With ωB97M-V/SMD//B3LYP-D4, we obtain for the Si–Br bond-breaking reaction in water between NH3 and the Si(SiH3)3–Br cluster model of halogen-etched Si (extra explicit waters: 3, etchant: 1 M, mechanism: associative) (remark: this method missed its lab check; no saddle was found, so a constrained structure stands in for it) an electronic energy change from the isolated reactants to transition state 2 (Si-Br bond dissociation) of -47.1 kJ/mol.
With ωB97M-V/SMD//B3LYP-D4, we obtain for the aqueous oxidation of the Si-C bond of Si(OSiH3)2(OH)-CH3 (a cluster model of a low-k organosilicate) by H2SO5 (3 further explicit waters, etchant at 1 mol/L, its parts already together, multistep oxidation) (remark: this method missed its lab check; probably too high, as this functional overestimates saddles with a long O-O bond) an electronic energy of the second transition state relative to the separated reactants (C-O forms, Si-C breaks, O-O breaks and 2 H transfers) of 105.1 kJ/mol.
With ωB97M-V/SMD//B3LYP-D4, we obtain for B-O bond cleavage in BF2-OSi(OH)3 (a borosilicate glass cluster model) by F⁻ in aqueous solution (extra explicit waters: 3, etchant: 1 M, mechanism: associative) (remark: this method missed its lab check; the vibrations don't confirm a saddle) an electronic energy of the second transition state relative to the separated reactants (B-F forms, B-O breaks and H transfer) of -49.2 kJ/mol.
Calculations on the oxidative attack of Br2 on the Zn–Te bond of the Zn(OH)(H2O)2–TeH cluster model of ZnTe in water (1 M etchant, +3 explicit H2O, multi-step oxidation) with ωB97M-V/SMD//B3LYP-D4 (remark: this method missed its lab check; no saddle was found, so a constrained structure stands in for it; includes the metal's uptake of water; the metal may hold too few waters) yield a ΔE_el(TS2, Br–Br cleavage) vs. separated reactants of -166.7 kJ/mol and a relative electronic energy of TS3 (Te–Br bond forming, separated reactants = 0) of -206.8 kJ/mol.
With ωB97M-V/SMD//B3LYP-D4, we obtain for aqueous F⁻/NH4⁺ cleavage of the Ge–Ge bond in GeH(GeH3)(OH)–GeH3, a cluster model for germanium (adduct-free direct pathway, 1 M etchant as a preformed complex, 3 added explicit waters) (remark: this method missed its lab check; no saddle was found, so a constrained structure stands in for it) an electronic energy of the second transition state (formation of the Ge–O bond) with respect to the isolated reactants of 63.1 kJ/mol.
Calculations on the reaction of the F⁻ anion with Si(OSiH3)2F–OSiH3 (model compound for SiO2) that cleaves the Si–O linkage in water (extra explicit waters: 3, etchant: 1 M, mechanism: associative) with ωB97M-V/SMD//B3LYP-D4 (remark: this method missed its lab check; no saddle was found, so a constrained structure stands in for it) yield an electronic energy change from the isolated reactants to transition state 2 (Si-O bond dissociation) of -5.9 kJ/mol.